Simulation summary

compound, symmetry, method, result
Li2AuGe, F-43m, LAK, mean density of states in a window of roughly ±0.4 eV centred on EF 0.233 states/eV per atom
Ca4PBiO, I4mm, HSE06+D3(BJ)-ATM, theoretical largest eigenvalue gap in the neighborhood of the Fermi level 1.754 eV; theoretical electronic gap between occupied and empty levels 1.754 eV